Simulation summary

| Compound | Symmetry | Case | Functional | Remark | Result | lab value |
|---|---|---|---|---|---|---|
| monoclinic tin gallium selenide (SnGa4Se7) | Pc | neutral gallium vacancy defect (site 3 of 4), 24-atom cell, from the pure elements | WC | doubtful: it includes the strain energy of another functional's geometry | formation energy 2.79 eV | - |
| trigonal ordered PbS0.5Se0.5(11-20) | P3m1 | 4.2 Å film | GGA-PBEsol | - | surface energy per unit area 0.27 J m⁻² | - |
| wurtzite zinc sulfide(10-10) | - | 10.0 Å film | PBEsol+D3(BJ) | - | ionization potential 6.02 eV | ZnS (phase not stated): ionisation energy 7.5 eV (photothreshold) |
| rhombohedral GaBNSb | R3m | - | LDA | - | electronic DOS in a window of about ±0.4 eV centered on the Fermi energy 0.124 states/eV per atom | - |
| beta-indium monoselenide | P63/mmc | - | PBE+D3(BJ) | - | mean atomic volume 29.2 A^3/atom | - |
| TiNbSi4 | Pmma | - | LAK | doubtful: the average over energy may be far from the value at the Fermi level itself, and can even change the other way | electronic DOS in a window of about ±0.4 eV centered on the Fermi energy 0.310 states/eV per atom | - |
| chalcostibite copper antimony disulfide(010) | Pnma | 7.7 Å film | GGA-PBE | - | electron affinity (EA) 4.32 eV | CuSbS2 (Pnma): electron affinity 3.43 eV (XPS) |
| monoclinic ordered Al0.75In0.25N | C2/m | - | GGA-PBE | - | average distance from Al to its 6 nearest neighbors 2.096 Å | - |